Calculated properties

- monoclinic ordered Hf0.25Zr0.75N (C2/m): WC calculated electronic band gap 0.00 eV